crystal; space group; functional; reflection dip wavelength λ_dip [nm]; reflectance at the dip minimum [%]
MoMnCo; Imma; r²SCAN; 620; 60
ScRhIrZn; Pmmm; r²SCAN; 680; 49
B2 LaMg; Pm-3m; r²SCAN; 520; 54
LaY2Mg3RhIr2; Amm2; r²SCAN; 580; 53
ScHfAs2; R-3m; r²SCAN; 730; 32
Sc4AuGeC; Cmcm; r²SCAN; 740; 43
PtAgAu2; P4/mmm; r²SCAN; 450; 51
V2CTe2; P-3m1; r2SCAN+rVV10; 520; 38
LaNi6As4; P-6m2; r²SCAN; 460; 40
MgAu3Zn2; P4/mmm; r²SCAN; 660; 71
MgHfRuRh; F-43m; r²SCAN; 500; 38
Sc6Pd5Ge; P2/m; r²SCAN; 440; 26
Sc4PTeSe2; P2/m; r²SCAN; 560; 24
TaRh3; R-3m; r²SCAN; 650; 52
CoPtBe2; Fm-3m; r²SCAN; 440; 49
Zr2GeSb; R-3m; r²SCAN; 440; 45
SrPtIn; P-62m; r²SCAN; 450; 38
Ti3Cu4; I4/mmm; r²SCAN; 400; 44
BaIn6Ge2; P4/mmm; r²SCAN; 480; 72
Sr2InBiP; P2_1/m; r2SCAN+rVV10; 540; 31
La4Ag3Sn; I4/mmm; r²SCAN; 490; 43
Pd3Te2; R32; r²SCAN; 620; 55
V2Ni; Fmmm; r²SCAN; 460; 53
Y3RuAu2; P4/mmm; r²SCAN; 410; 31
LaMg2AuGe; I4mm; r²SCAN; 510; 50
HfAgZn11; C2/m; r²SCAN; 720; 58
Zr3TiRh4; P4/mmm; r²SCAN; 450; 44
dichromium phosphide (Cr2P); P-62m; r²SCAN; 650; 43
Ba3ScZn4; P4/mmm; r²SCAN; 600; 52
VCoNiZn; F-43m; r²SCAN; 570; 54
La2RhAg; R-3m; r²SCAN; 420; 44
Sc2MgRh3; P4/mmm; r²SCAN; 410; 32